{"formula": "tetragonal GeO₂", "sg": "I4₁/amd, no. 141", "xc": "LDA", "hole effective mass (harmonic mean over directions) [m_e]": 2.419}